Relaxed structures from a DFT study of these cases:
- a Ga dangling bond (backed by two As and one O) with added S near the interface of Al2O3 on cation-terminated In0.5Ga0.5As(001)
- a Ga dangling bond (backed by two As and one O) near the interface of Al2O3 on cation-terminated In0.5Ga0.5As(001)

They can include metastable forms and reference structures, such as a clean host or a free molecule. Learned potentials proposed many of the starting structures, and made any amorphous part.

A periodic cell (Al58As48Ga28HIn28O98S, charge +1), relaxed in r2SCAN:
262
Lattice="11.849 0 0 0 11.7451 0 0.4268 0.5867 31.418" pbc="T T T"
In 6.553 5.623 0.028
In 0.476 0.113 0.062
Ga 9.119 3.135 0.111
O 7.912 10.606 0.133
Ga 2.68 3.31 0.24
In 11.466 6.598 0.281
In 6.164 0.065 0.462
Ga 9.005 9.278 0.849
Ga 2.928 9.174 0.867
As 4.413 4.733 1.518
As 7.68 1.809 1.669
As 10.289 4.708 1.668
As 7.567 7.467 1.745
As 1.711 1.662 1.825
As 1.58 7.463 1.838
As 10.579 10.777 1.892
As 4.455 10.627 2.008
In 0.083 3.212 3.119
In 5.955 3.265 3.081
Ga 9.054 0.363 3.228
Ga 3.143 6.076 3.188
Ga 8.917 6.074 3.242
In 6.032 8.958 3.279
In 0.114 9.111 3.317
Ga 3.041 0.345 3.392
As 1.73 4.624 4.631
As 7.674 10.53 4.623
As 4.498 1.791 4.72
As 10.35 1.831 4.717
As 7.56 4.625 4.693
As 4.373 7.584 4.732
As 10.333 7.565 4.678
As 1.724 10.539 4.792
In 6.075 0.234 6.123
In 0.137 6.114 6.104
Ga 8.995 9.067 6.127
In 11.928 0.299 6.159
Ga 3.077 3.208 6.154
Ga 8.964 3.223 6.175
In 6.014 6.128 6.165
Ga 3.063 9.07 6.222
As 1.711 1.743 7.628
As 7.631 1.723 7.63
As 4.424 4.661 7.641
As 10.375 4.67 7.612
As 1.692 7.578 7.638
As 7.624 7.615 7.615
As 4.458 10.546 7.631
As 10.347 10.534 7.613
Ga 9.011 6.142 9.048
Ga 3.075 0.264 9.073
Ga 9.002 0.264 9.074
In 6.029 3.189 9.091
In 11.958 3.199 9.103
Ga 3.065 6.118 9.086
In 11.923 9.045 9.078
In 6.023 9.062 9.099
As 7.656 4.678 10.531
As 1.688 10.524 10.515
As 7.63 10.548 10.536
As 4.43 1.73 10.565
As 10.367 1.715 10.574
As 1.708 4.68 10.58
As 4.441 7.552 10.564
As 10.36 7.551 10.573
Ga 3.024 9.023 11.942
In 11.972 0.23 12.026
In 6.072 0.295 12.01
Ga 3.072 3.206 12.014
Ga 9.019 3.236 12.003
In 6.083 6.122 12.036
Ga 8.969 9.046 11.953
In 11.959 6.1 12.087
As 4.416 10.491 13.329
As 10.318 10.464 13.425
As 1.676 1.779 13.472
As 7.676 1.785 13.486
As 4.505 4.631 13.518
As 1.683 7.631 13.534
As 7.638 7.643 13.516
As 10.379 4.616 13.586
Ga 3.092 11.975 14.727
Ga 3.092 6.113 14.889
Ga 9.074 6.221 14.948
In 5.959 9.129 14.901
Ga 9.008 11.975 14.86
In 6.023 3.093 15.041
In 11.787 8.993 14.999
In 11.856 3.036 15.12
As 1.591 10.67 16.173
As 1.854 4.526 16.323
As 7.471 10.722 16.302
As 4.524 1.393 16.353
As 7.591 4.879 16.427
As 4.384 7.632 16.4
As 10.626 1.119 16.504
As 10.405 7.478 16.656
Ga 2.765 9.053 17.509
Ga 3.133 2.851 17.649
Ga 8.782 9.134 17.56
In 6.259 6.611 17.833
Ga 9.037 2.168 17.87
In 0.523 5.978 17.959
S 8.956 4.381 18.168
O 1.468 7.874 18.215
In 6.051 12.03 18.299
O 7.392 8.203 18.446
In 1.149 11.784 18.486
O 1.682 2.085 18.623
O 4.391 3.338 18.937
O 7.877 1.286 18.979
O 2.751 10.216 19.04
O 8.743 10.193 19.182
O 3.434 6.039 19.508
O 4.321 0.715 19.619
O 0.708 4.71 19.698
O 5.701 10.24 19.691
Al 4.631 4.844 19.787
O 6.101 5.87 19.795
Al 0.989 8.446 19.774
Al 7.229 9.334 19.81
O 11.324 9.308 19.839
Al 1.166 3.017 20.04
O 11.754 11.726 20.114
Al 10.186 10.714 20.176
Al 4.023 10.798 20.171
Al 4.417 2.265 20.588
O 11.913 7.132 20.646
Al 8.039 1.462 20.793
O 11.482 2.553 20.776
O 6.319 2.199 20.887
O 2.361 8.369 20.901
Al 3.182 6.84 20.994
O 9.629 0.544 21.132
O 2.62 2.998 21.062
Al 0.513 5.569 21.226
O 7.213 8.252 21.24
O 4.812 4.032 21.371
Al 6.247 6.729 21.376
O 8.609 3.119 21.46
Al 10.921 8.456 21.473
O 9.554 9.697 21.55
Al 11.464 0.914 21.712
O 3.238 10.649 21.824
Al 10.329 3.332 21.923
Al 6.755 3.698 21.896
O 7.377 11.905 21.932
O 2.174 5.687 21.957
O 4.608 6.956 22.005
O 4.337 1.234 22.184
O 10.983 4.974 22.181
O 1.308 0.976 22.41
Al 3.103 4.11 22.435
O 6.98 5.449 22.358
Al 2.194 9.283 22.448
O 9.86 7.447 22.503
O 0.369 9.145 22.515
Al 6.019 1.088 22.625
Al 8.447 8.611 22.576
Al 9.024 11.461 22.828
Al 2.917 12.129 22.855
O 10.899 11.496 23.106
O 11.056 2.338 23.209
O 6.573 2.701 23.344
Al 10.308 6.06 23.486
O 1.633 3.79 23.6
O 2.893 8.115 23.617
O 4.192 4.771 23.693
Al 1.114 2.097 23.82
Al 3.83 6.579 23.822
O 8.537 9.99 23.764
O 8.865 1.185 23.93
O 7.598 7.695 23.879
Al 11.868 10.284 23.867
Al 7.32 5.984 24.05
O 1.849 10.369 24.079
O 8.995 5.179 24.228
O 6.196 0.471 24.382
O 2.843 1.329 24.378
O 11.783 6.388 24.425
Al 7.366 1.785 24.606
Al 1.211 5.135 24.74
O 5.292 6.805 24.768
Al 10.348 1.665 24.879
Al 2.437 8.993 25.096
O 12.129 1.464 25.229
Al 5.073 4.683 25.25
O 6.84 4.787 25.25
Al 8.18 8.935 25.165
O 11.052 9.562 25.243
O 2.662 5.962 25.256
O 6.368 9.545 25.429
O 9.496 7.566 25.571
Al 8.579 4.138 25.711
Al 11.431 7.786 25.719
O 10.277 3.355 25.761
Al 3.734 1.483 25.908
Al 5.419 8.155 25.929
Al 6.099 11.231 25.862
O 4.666 3.046 25.967
O 7.864 2.522 26.074
O 1.275 8.324 26.209
O 3.754 8.765 26.219
O 9.775 0.493 26.255
O 1.067 4.312 26.309
O 4.597 11.81 26.548
O 8.62 9.696 26.741
Al 10.308 10.509 26.717
Al 0.769 1.054 26.846
O 4.565 5.368 26.92
Al 2.655 5.111 27.033
O 2.422 1.498 27.134
Al 11.446 3.667 27.086
Al 9.411 6.646 27.074
O 11.177 6.566 27.052
O 6.616 7.466 27.095
O 12.121 11.179 27.063
O 6.973 12.054 27.206
O 8.772 5.027 27.259
Al 8.492 1.265 27.362
Al 2.63 8.106 27.603
Al 4.894 3.668 27.741
O 11.571 2.071 27.865
O 1.951 6.461 27.986
Al 5.638 6.329 28.142
Al 7.662 8.822 28.075
O 3.138 3.814 28.215
O 10.856 9.443 28.218
O 4.202 7.569 28.402
Al 5.447 12.11 28.367
O 4.944 2.094 28.467
O 8.851 2.648 28.543
O 6.312 4.608 28.475
Al 12.142 6.204 28.454
O 8.899 7.449 28.491
O 6.095 9.703 28.47
Al 0.388 10.421 28.625
Al 8.055 4.205 28.728
O 11.778 4.493 28.684
O 1.988 9.532 28.689
Al 3.111 1.958 28.77
O 9.266 12.027 28.801
Al 10.565 1.422 29.223
O 3.744 11.906 29.159
Al 5.216 8.561 29.449
Al 10.031 8.467 29.477
O 8.474 9.488 29.552
O 11.466 7.177 29.688
O 11.767 11.78 29.718
O 6.208 7.106 29.758
Al 3.048 10.477 29.771
Al 8.105 11.151 29.792
O 6.555 12.033 29.835
O 1.743 2.134 29.921
Al 0.658 3.537 30.025
O 8.354 4.737 30.441
O 10.912 2.678 30.573
O 4.195 9.376 30.595
H 4.146 3.258 30.683
O 1.509 4.656 31.07
O 10.501 8.81 31.194
O 2.153 10.778 31.253

A periodic cell (Al58As48Ga28HIn28O98S, net moment 1 μB), relaxed in r2SCAN:
262
Lattice="11.849 0 0 0 11.7451 0 0.4268 0.5867 31.418" pbc="T T T"
In 6.545 5.622 0.026
In 0.472 0.118 0.057
Ga 9.114 3.134 0.107
O 7.896 10.6 0.128
Ga 2.674 3.312 0.243
In 11.458 6.594 0.277
In 6.153 0.064 0.457
Ga 8.992 9.276 0.844
Ga 2.92 9.176 0.86
As 4.4 4.738 1.518
As 7.668 1.811 1.663
As 10.276 4.709 1.667
As 7.553 7.468 1.744
As 1.696 1.666 1.825
As 1.569 7.467 1.832
As 10.565 10.779 1.884
As 4.442 10.63 2.006
In 0.067 3.212 3.126
In 5.941 3.266 3.08
Ga 9.04 0.362 3.227
Ga 3.126 6.08 3.191
Ga 8.901 6.075 3.244
In 6.017 8.959 3.284
In 0.097 9.113 3.315
Ga 3.024 0.345 3.394
As 1.711 4.629 4.632
As 7.656 10.535 4.623
As 4.48 1.794 4.718
As 10.329 1.832 4.719
As 7.541 4.627 4.692
As 4.356 7.586 4.735
As 10.315 7.569 4.675
As 1.704 10.541 4.791
In 6.055 0.237 6.13
In 0.113 6.117 6.111
Ga 8.976 9.069 6.132
In 11.907 0.298 6.167
Ga 3.058 3.21 6.158
Ga 8.94 3.224 6.183
In 5.996 6.127 6.175
Ga 3.041 9.07 6.228
As 1.689 1.747 7.627
As 7.608 1.722 7.639
As 4.404 4.659 7.645
As 10.342 4.681 7.614
As 1.666 7.581 7.642
As 7.603 7.622 7.616
As 4.435 10.549 7.631
As 10.325 10.533 7.617
Ga 3.05 0.265 9.082
Ga 8.977 0.257 9.092
In 6.007 3.19 9.11
In 11.925 3.202 9.098
Ga 3.039 6.118 9.093
Ga 8.983 6.153 9.069
In 11.898 9.047 9.096
In 5.998 9.066 9.108
As 7.622 4.693 10.543
As 1.665 10.527 10.524
As 4.406 1.722 10.57
As 10.341 1.721 10.568
As 1.669 4.681 10.569
As 4.411 7.559 10.561
As 10.332 7.564 10.594
As 7.606 10.537 10.553
In 11.937 0.233 12.033
In 6.042 0.281 12.032
Ga 3.025 3.197 12.007
Ga 8.994 3.241 12.008
Ga 3 9.023 11.963
Ga 8.935 9.042 12.009
In 6.039 6.133 12.059
In 11.94 6.108 12.101
As 4.403 10.47 13.359
As 10.262 10.52 13.445
As 1.663 1.754 13.473
As 7.626 1.811 13.471
As 4.407 4.657 13.489
As 10.371 4.608 13.574
As 1.661 7.638 13.551
As 7.602 7.613 13.562
Ga 3.084 11.963 14.76
Ga 8.989 0.329 14.905
In 5.963 3.162 14.987
Ga 3.056 6.121 14.952
Ga 9.014 6.127 14.993
In 11.749 9.028 14.971
In 5.921 9.102 14.969
In 11.871 3.039 15.116
As 1.612 10.598 16.181
As 4.519 1.435 16.335
As 7.442 10.768 16.298
As 1.788 4.559 16.382
As 7.696 4.601 16.475
As 4.444 7.526 16.48
As 10.535 1.273 16.556
As 10.353 7.519 16.585
Ga 2.747 8.93 17.54
Ga 8.755 9.156 17.513
Ga 3.114 2.87 17.643
In 6.46 6.446 17.81
Ga 9.055 2.6 17.888
In 12.044 5.819 17.998
O 1.403 7.767 18.185
In 6.117 0.385 18.29
O 7.392 8.182 18.404
In 1.173 11.747 18.472
O 1.709 2.046 18.644
S 9.668 4.62 18.682
O 7.926 1.508 18.932
O 4.388 3.332 18.941
O 2.799 10.187 19.002
O 8.739 10.19 19.162
O 3.506 6.056 19.508
O 4.358 0.715 19.603
Al 0.948 8.342 19.739
O 5.733 10.248 19.683
O 0.834 4.682 19.76
Al 4.666 4.836 19.78
O 6.169 5.811 19.804
Al 7.229 9.312 19.773
O 11.31 9.255 19.831
Al 1.208 2.982 20.063
Al 10.192 10.688 20.149
Al 4.057 10.788 20.13
O 11.778 11.673 20.106
Al 4.428 2.255 20.584
O 11.886 7.08 20.67
Al 8.077 1.49 20.755
O 11.52 2.52 20.789
O 6.333 2.197 20.89
O 2.331 8.338 20.872
Al 3.212 6.841 20.981
O 9.65 0.536 21.102
O 2.656 2.956 21.093
O 7.232 8.236 21.216
Al 0.56 5.541 21.256
O 4.828 4.029 21.374
Al 6.273 6.712 21.361
O 8.622 3.113 21.495
Al 10.918 8.437 21.471
O 9.56 9.693 21.543
Al 11.482 0.88 21.681
O 3.241 10.634 21.788
Al 10.355 3.319 21.906
Al 6.773 3.697 21.898
O 7.407 11.919 21.905
O 2.225 5.693 21.984
O 4.637 6.966 21.999
O 4.36 1.204 22.177
O 11.018 4.952 22.202
O 1.315 0.951 22.404
Al 3.139 4.098 22.434
O 6.996 5.445 22.368
Al 2.19 9.272 22.407
O 9.854 7.439 22.51
O 0.366 9.128 22.513
Al 6.046 1.088 22.598
Al 8.446 8.611 22.563
Al 9.035 11.459 22.799
Al 2.93 12.111 22.836
O 10.906 11.491 23.091
O 11.07 2.34 23.216
O 6.578 2.701 23.346
Al 10.322 6.046 23.472
O 1.65 3.783 23.595
O 2.899 8.114 23.592
O 4.213 4.769 23.694
Al 1.115 2.09 23.799
Al 3.838 6.576 23.792
O 8.538 9.993 23.75
O 8.88 1.175 23.925
O 7.594 7.702 23.877
Al 11.876 10.28 23.851
Al 7.338 5.987 24.049
O 1.857 10.367 24.059
O 9.008 5.187 24.238
O 6.217 0.464 24.368
O 2.855 1.323 24.362
O 11.791 6.388 24.422
Al 7.383 1.78 24.591
Al 1.221 5.13 24.726
O 5.285 6.804 24.768
Al 10.361 1.667 24.864
Al 2.442 8.989 25.069
O 12.141 1.463 25.223
Al 5.083 4.701 25.249
O 2.668 5.959 25.248
Al 8.184 8.943 25.152
O 11.059 9.567 25.236
O 6.851 4.8 25.257
O 6.372 9.55 25.428
O 9.498 7.578 25.57
Al 8.586 4.138 25.708
Al 11.434 7.787 25.705
O 10.281 3.353 25.762
Al 3.739 1.492 25.89
Al 5.42 8.158 25.917
Al 6.108 11.239 25.851
O 4.667 3.059 25.966
O 7.869 2.521 26.064
O 1.282 8.326 26.192
O 3.755 8.774 26.204
O 9.785 0.498 26.255
O 1.07 4.316 26.302
O 4.608 11.825 26.541
O 8.623 9.705 26.732
Al 10.315 10.512 26.704
Al 0.776 1.057 26.837
O 4.567 5.377 26.922
Al 2.657 5.118 27.02
O 11.18 6.574 27.046
O 2.43 1.505 27.124
Al 11.452 3.669 27.079
Al 9.414 6.651 27.066
O 6.614 7.474 27.093
O 12.128 11.183 27.059
O 6.978 12.056 27.205
O 8.779 5.031 27.257
Al 8.498 1.27 27.353
Al 2.631 8.114 27.584
Al 4.894 3.676 27.736
O 11.58 2.074 27.863
O 1.954 6.468 27.977
Al 5.637 6.336 28.137
Al 7.665 8.83 28.063
O 3.137 3.822 28.211
O 10.858 9.448 28.213
Al 12.146 6.21 28.445
O 4.202 7.582 28.393
Al 5.448 12.121 28.355
O 4.945 2.104 28.468
O 8.854 2.654 28.535
O 6.314 4.614 28.471
O 8.899 7.453 28.484
O 6.101 9.709 28.472
Al 0.39 10.426 28.62
Al 8.057 4.21 28.721
O 11.781 4.498 28.678
O 1.989 9.537 28.681
Al 3.112 1.966 28.76
O 9.263 12.036 28.803
O 3.744 11.911 29.149
Al 10.566 1.426 29.215
Al 5.216 8.567 29.443
Al 10.031 8.471 29.469
O 8.477 9.495 29.542
O 11.469 7.181 29.682
O 11.765 11.783 29.714
O 6.199 7.108 29.758
Al 3.049 10.482 29.762
Al 8.098 11.155 29.784
O 6.549 12.041 29.829
O 1.745 2.138 29.915
Al 0.658 3.54 30.017
O 8.351 4.74 30.436
O 10.911 2.682 30.567
O 4.193 9.382 30.59
H 4.141 3.254 30.689
O 1.504 4.658 31.066
O 10.49 8.805 31.191
O 2.15 10.783 31.243

A periodic cell (Al58As48Ga28HIn28O98S, charge +1), relaxed in r2SCAN:
262
Lattice="11.849 0 0 0 11.7451 0 0.4268 0.5867 31.418" pbc="T T T"
In 6.55 5.627 0.027
In 0.479 0.114 0.064
Ga 9.117 3.136 0.111
O 7.911 10.607 0.138
Ga 2.682 3.31 0.243
In 11.463 6.598 0.28
In 6.162 0.063 0.466
Ga 2.927 9.17 0.865
Ga 9.004 9.278 0.852
As 4.414 4.731 1.519
As 7.68 1.808 1.671
As 10.289 4.706 1.669
As 7.568 7.464 1.747
As 1.715 1.659 1.826
As 1.58 7.458 1.837
As 10.581 10.775 1.894
As 4.454 10.621 2.01
In 0.084 3.207 3.118
In 5.954 3.262 3.081
Ga 9.055 0.359 3.23
Ga 3.142 6.072 3.189
Ga 8.915 6.068 3.245
In 6.032 8.952 3.282
In 0.113 9.104 3.318
Ga 3.041 0.339 3.395
As 1.732 4.615 4.631
As 7.676 10.523 4.625
As 4.499 1.784 4.721
As 10.354 1.825 4.719
As 7.558 4.617 4.697
As 4.375 7.577 4.735
As 10.333 7.557 4.679
As 1.724 10.531 4.793
In 6.075 0.226 6.124
In 0.136 6.101 6.104
Ga 8.995 9.057 6.131
In 11.925 0.285 6.163
Ga 3.077 3.198 6.156
Ga 8.966 3.215 6.176
In 6.014 6.121 6.171
Ga 3.064 9.06 6.223
As 1.71 1.73 7.629
As 7.648 1.698 7.63
As 4.425 4.649 7.643
As 10.364 4.671 7.616
As 1.691 7.565 7.636
As 7.625 7.608 7.623
As 4.462 10.533 7.63
As 10.35 10.515 7.621
Ga 3.077 0.247 9.069
Ga 9 0.229 9.095
In 6.058 3.185 9.071
In 11.931 3.173 9.088
Ga 3.058 6.105 9.085
Ga 9.015 6.148 9.07
In 11.922 9.021 9.086
In 6.025 9.055 9.11
As 4.47 1.708 10.525
As 1.662 4.672 10.55
As 7.668 4.67 10.538
As 1.69 10.501 10.513
As 10.36 1.687 10.584
As 4.441 7.537 10.561
As 10.354 7.563 10.617
As 7.641 10.505 10.578
Ga 3.079 3.197 11.902
Ga 3.022 8.998 11.944
In 6.08 0.275 12.017
Ga 9.013 3.208 12.012
In 6.104 6.13 12.037
In 11.948 11.918 12.028
In 11.933 6.075 12.11
Ga 8.971 9.03 12.062
As 1.778 1.7 13.344
As 4.444 10.443 13.327
As 4.425 4.654 13.402
As 7.64 1.806 13.505
As 1.659 7.621 13.54
As 10.293 10.513 13.542
As 10.383 4.546 13.618
As 7.672 7.54 13.618
Ga 3.091 11.904 14.711
In 5.854 3.108 14.918
Ga 3.111 6.128 14.872
In 6.02 9.132 14.914
Ga 9.04 0.399 14.977
In 0.207 2.994 14.96
In 11.739 8.922 15.035
Ga 9.022 5.994 15.106
As 1.564 10.62 16.155
As 4.496 1.36 16.315
As 1.934 4.514 16.298
As 7.517 10.754 16.329
As 4.41 7.65 16.391
As 7.338 4.642 16.497
As 10.838 1.282 16.576
As 10.363 7.373 16.71
Ga 2.759 9.034 17.512
Ga 8.782 9.112 17.575
Ga 3.166 2.83 17.652
S 10.459 3.202 17.796
In 0.556 5.915 17.938
In 6.232 6.577 17.856
Ga 8.296 2.973 17.97
O 1.464 7.844 18.209
In 6.025 12.028 18.269
O 7.379 8.181 18.444
In 1.121 11.796 18.45
O 1.725 2.075 18.638
O 7.767 1.499 18.905
O 4.421 3.329 18.945
O 2.751 10.224 19.015
O 8.718 10.203 19.186
O 3.491 6.055 19.5
O 4.335 0.716 19.619
O 0.763 4.721 19.717
O 5.685 10.229 19.68
Al 4.652 4.832 19.803
O 6.151 5.827 19.825
Al 0.968 8.424 19.761
Al 7.21 9.329 19.802
O 11.303 9.295 19.82
Al 1.188 3.016 20.043
O 11.765 11.71 20.113
Al 10.181 10.722 20.163
Al 4.013 10.798 20.158
Al 4.417 2.257 20.601
O 11.905 7.131 20.663
Al 8.045 1.493 20.758
O 11.537 2.557 20.829
O 6.318 2.218 20.913
O 2.354 8.367 20.882
Al 3.194 6.847 20.986
O 9.624 0.566 21.09
O 2.641 2.994 21.07
Al 0.524 5.574 21.239
O 7.214 8.255 21.238
O 8.618 3.154 21.414
O 4.814 4.039 21.392
Al 6.256 6.731 21.391
Al 10.916 8.464 21.472
O 9.554 9.714 21.548
Al 11.482 0.91 21.692
O 3.231 10.65 21.811
Al 10.343 3.334 21.924
Al 6.739 3.716 21.921
O 7.385 11.924 21.903
O 2.193 5.694 21.955
O 4.615 6.967 22.004
O 4.344 1.223 22.192
O 10.982 4.983 22.181
O 1.31 0.973 22.42
Al 3.109 4.114 22.442
O 6.979 5.459 22.384
Al 2.191 9.284 22.43
O 9.854 7.459 22.502
O 0.368 9.157 22.506
Al 6.032 1.095 22.62
Al 8.445 8.627 22.575
Al 9.025 11.474 22.806
Al 2.917 12.123 22.864
O 10.897 11.506 23.076
O 11.049 2.359 23.234
O 6.584 2.708 23.358
Al 10.303 6.069 23.484
O 1.634 3.8 23.599
O 2.892 8.122 23.607
O 4.195 4.777 23.703
Al 1.108 2.106 23.818
Al 3.832 6.586 23.824
O 8.534 10.009 23.757
O 8.87 1.19 23.922
O 7.6 7.715 23.882
Al 11.869 10.303 23.853
Al 7.307 6.008 24.075
O 1.854 10.381 24.067
O 8.99 5.2 24.241
O 6.209 0.47 24.377
O 2.845 1.338 24.381
O 11.782 6.399 24.42
Al 7.376 1.783 24.61
Al 1.21 5.146 24.74
O 5.303 6.819 24.76
Al 10.348 1.682 24.882
Al 2.437 9.002 25.085
O 12.129 1.465 25.23
Al 8.184 8.956 25.162
O 11.055 9.581 25.233
Al 5.075 4.675 25.255
O 6.839 4.795 25.264
O 2.66 5.975 25.253
O 6.372 9.557 25.431
O 9.5 7.586 25.572
Al 8.58 4.148 25.715
Al 11.43 7.8 25.714
O 10.278 3.368 25.769
Al 3.733 1.487 25.91
Al 5.422 8.166 25.927
Al 6.102 11.241 25.863
O 4.669 3.046 25.974
O 7.871 2.529 26.073
O 1.276 8.337 26.201
O 3.754 8.774 26.208
O 9.775 0.505 26.256
O 1.07 4.321 26.308
O 4.599 11.817 26.548
O 8.622 9.713 26.739
Al 10.312 10.522 26.714
Al 0.77 1.062 26.847
O 4.564 5.373 26.916
Al 2.656 5.119 27.033
O 11.18 6.575 27.047
O 2.423 1.504 27.138
Al 11.449 3.677 27.09
Al 9.414 6.657 27.071
O 6.619 7.474 27.092
O 12.121 11.188 27.064
O 6.974 12.065 27.208
O 8.772 5.04 27.263
Al 8.494 1.276 27.367
Al 2.631 8.116 27.594
Al 4.893 3.674 27.746
O 11.573 2.08 27.867
O 1.953 6.471 27.982
Al 5.639 6.336 28.137
Al 7.666 8.833 28.071
O 3.138 3.822 28.217
O 10.858 9.45 28.215
O 4.206 7.579 28.391
Al 5.449 12.117 28.37
O 4.944 2.101 28.474
O 8.848 2.659 28.545
O 6.31 4.616 28.475
Al 12.144 6.214 28.45
O 8.9 7.459 28.488
O 6.097 9.71 28.467
Al 0.39 10.427 28.624
Al 8.054 4.215 28.729
O 11.783 4.503 28.687
O 1.99 9.539 28.684
Al 3.112 1.964 28.774
O 9.268 12.038 28.805
Al 10.571 1.427 29.226
O 3.746 11.91 29.161
Al 5.218 8.567 29.444
Al 10.033 8.475 29.476
O 8.476 9.498 29.55
O 11.468 7.185 29.686
O 11.769 11.784 29.72
O 6.205 7.111 29.756
Al 3.05 10.48 29.77
Al 8.108 11.159 29.796
O 6.556 12.038 29.838
O 1.743 2.139 29.923
Al 0.659 3.543 30.027
O 8.352 4.743 30.443
O 10.913 2.684 30.573
O 4.195 9.378 30.592
H 4.147 3.257 30.684
O 1.51 4.658 31.076
O 10.498 8.811 31.195
O 2.153 10.776 31.252
